DFT results

* IGZO (ZnInGaO4) (space group R3m, rhombohedral), point defect Sn_In, ordered model, charge +1: r2SCAN Sn off-site displacement Δr 0.01 Å
* elemental silicon (Si), (As_Si–C_i) defect complex, charge 0, spin 1/2, about Cs symmetry, nucleus: Si with 4 Si at 2.35 to 2.36 Å, 5.38 Å from the atom with the most spin, mean of 2 alike: HSE06 (remark: sensitive to the k-mesh) Voronoi atomic spin population ρ 0.010 electrons, spin-up minus spin-down s occupation in the atom's PAW sphere 0.001 electrons, p contribution to the site's PAW-sphere spin magnetisation 0.003 electrons
* amorphous gallium zinc oxide with an atomic Ga:Zn ratio of 1:1, Zn atom (neighbours O at 1.92, 1.95 and 1.96 Å; H at 1.63 Å; nearest metal Zn at 2.99 Å; 1.63 Å from the defect) at an O vacancy holding two H (charge +2; as one H on metal and a hydroxyl; the missing O was bonded to 2 Ga and 1 Zn; nearest metals Ga at 1.7 Å, Ga at 2.1 Å, Zn at 2.2 Å, Zn at 3.3 Å and Zn at 3.5 Å): HSE06 on r2SCAN geometries (remark: such values missed their lab check; a learned potential made the glass) ⁶⁷Zn NMR quadrupolar coupling parameter C_Q 19.7 MHz, η_Q 0.72
* reaction Al(CH3CH(CH2)CH3)3* → Al(CH3CH(CH2)CH3)2* + CH3CH(CH2)CH3* on Al-terminated θ-CuAl2(001) precovered with 1.6 acac per nm², 1.83 nm² cell, acac: acetylacetonate: RPBE//rev-vdW-DF2 (remark: only an estimate, as no saddle converged; the reactant is unbound in this method, so this means little) barrier height from the adsorbed reactant to the transition state 0.07 eV